LAK on r2SCAN geometries gives an O atom (bonded to 1 In, 1 Ga and 2 Zn at 1.84 to 2.33 Å) in a-InGaZnO4 (melt-quench model no. 2, without defects) (remark: such values missed their lab check; a learned potential made the glass) a quadrupole coupling C_Q of ¹⁷O of -2.64 MHz.